First-principles data

HfTiN2 [P4/mmm], at 4 GPa by SCAN => density of states within about 0.2 eV of the Fermi level 0.382 states/eV per atom, mean Fermi velocity 7.865 10⁵ m/s
Re$_2$SSe$_2$Te [P3m1, trigonal] by rev-vdW-DF2 => density of states within about 0.2 eV of the Fermi level 0.834 states/eV per atom